baddeleyite-type HfO2, zirconium on the hafnium site, charge -1, spin 1/2, about C1 symmetry, nucleus: Hf with 7 O at 2.05 to 2.25 Å, 5.77 Å from the atom with the most spin
functional: PBEsol on HSE06 geometries
remark: hardly checked against measurements for such a metal; the orbital term is left out, and may be large; the isotropic part lacks core polarization
isotropic hyperfine coupling constant of ¹⁷⁷Hf: 10.4 MHz
dipolar ¹⁷⁷Hf hyperfine coupling constant T (A∥ = a_iso + 2T): -0.34 MHz